Computed values

| Crystal | Space group | System | Method | Mean nearest-neighbour (NN) distance of platinum for a coordination number of 8 [Å] | Mean nearest-neighbour (NN) distance of palladium for a coordination number of 8 [Å] |
|---|---|---|---|---|---|
| La2PdPtGa2N2 | P21/m | 2 + 2 superlattice | r²SCAN | 2.645 | 2.638 |